[DFT (PBEsol)] ferroelectric LiTaO3 (R3c): isotropic shear modulus μ (Hill approximation) = 88.74 GPa, aggregate Young's modulus Y (VRH) = 216.3 GPa, single-crystal elastic constant C11 = 230.7 GPa, single-crystal elastic constant C12 = 51.16 GPa, single-crystal elastic constant C13 = 82.56 GPa, single-crystal elastic constant C33 = 271.5 GPa [experiment: shear modulus = 92.02 GPa (trigonal, 298 K, Hill average of single-crystal elastic constants), Young's modulus = 200 GPa (approximate value), C11 = 228 GPa (single crystal, 298 K, constant field), C12 = 47 GPa (single crystal, 298 K, constant field), C13 = 80 GPa (trigonal, single crystal, 293 K, ultrasonic), C33 = 271 GPa (single crystal, 298 K, constant electric field)]